r²SCAN predicts that ZrSiP2 (Pm) has a solar absorptance of an opaque sample of 51 %, a T_lum (film thickness 10 nm) of 23 %, an energy width ΔE of the hyperbolic window of 0.00 eV and an average imaginary part of the interband relative permittivity (800–2500 nm) of 17.
r²SCAN predicts that LaPd6Al4 (P-6m2) has an interband part of Im ε(ω) at a photon energy of 3 eV of 11 and an interband part of Im ε(ω) at a photon energy of 5 eV of 7.0.
r²SCAN gives Sr2RhPtGa4 (Amm2) a C44 of 20.5 GPa, a C55 of 27.0 GPa and a C66 of 52.5 GPa.
HSE predicts that Rb2K3US6 (C2/m) has a largest unsigned sphere-projected magnetic moment among uranium sites of 0.27 Bohr magnetons and a largest unsigned sphere-projected magnetic moment among sulfur sites of 0.24 Bohr magnetons.
r2SCAN+rVV10 predicts that Ru3(CO)6Cl6·8H2O (P-1) has a m_e* at 3° from a of 5.0 mₑ and an effective electron mass at 3° to the b* axis of 24 mₑ.
r²SCAN predicts that BiRuSe (P21/c) has a 4p orbital population per Se atom (occupied states) of 4.2 and a normalized first moment of the occupied Se 4p projected density of states about the VBM of -4.19 eV.
r2SCAN + SOC predicts that C16H8F4N2S2 (P21/c) has a valence-band spin splitting Δ_v of 0.00 meV, an α (VB spin splitting) of 0.00 eV Å, a conduction-band spin splitting Δ_c of 0.00 meV and a conduction-band spin-splitting coefficient α of 0.00 eV Å.
r²SCAN gives Zr4NbC4 (I4/m) a CIELAB lightness of 72, a CIELAB a* (+ red, − green) of 3, a CIELAB yellow-blue coordinate b* of 5 and a C* of 5.
r²SCAN gives ScCo2P2 (I4/mmm) a plasma energy of 3.13 eV, a Fermi velocity v_F (rms) of 3.85 ×10⁵ m/s, a resistivity–mean free path product (ρλ) of 20.8 ×10⁻¹⁶ Ω m², a plasma frequency along the direction where it is lowest of 3.00 eV, a max. plasma freq. of 3.39 eV and a ρ_0λ along the best axis of 19.7 ×10⁻¹⁶ Ω m².
r²SCAN gives La2IrAgAu (P4/nmm) a λ at the reflectance dip of 520 nm and a reflectivity at the dip wavelength of 45 %.
HSE predicts that Cs2NaNdF6 (Fm-3m) (remark: 4f levels left out) has a calculated E_g of 8.96 eV.
r²SCAN predicts that MnFe2NiN (P4/mmm) has a volume of 11.1 A^3/atom.
r²SCAN predicts that Pt3Sb (I4/mmm) has a 5d orbital population per Pt atom (occupied states) of 9.1, a mean energy of the filled platinum 5d states measured from the Fermi level of -3.41 eV, a 5s orbital population per Sb atom (occupied states) of 1.7, a mean energy of the filled antimony 5s states measured from the Fermi level of -10.11 eV, a 5p orbital population per Sb atom (occupied states) of 3.0 and a mean energy of the filled antimony 5p states measured from the Fermi level of -5.58 eV.
r²SCAN gives Mn2Co2Pd2GaAl (P-4m2) an average Mn Bader charge of 0.70 e, an average Co Bader charge of -0.41 e, an average Pd Bader charge of -1.32 e, an average Ga Bader charge of 0.32 e and an average Al Bader charge of 1.75 e.
r2SCAN+U gives Sr2Co2O5 (P4/mmm) a 3d orbital population per Co atom (occupied states) of 6.9, a normalized first moment of the occupied Co 3d projected density of states about the VBM of -4.48 eV, a 2p orbital population per O atom (occupied states) of 5.2 and a normalized first moment of the occupied O 2p projected density of states about the VBM of -2.58 eV.
r2SCAN+rVV10 gives KBa2PaS5 (Immm) an electron effective mass m_e* along the a direction of 2.0 mₑ, an electron mass parallel to the c-axis of 8.0 mₑ and an electron effective mass along b of 12 mₑ.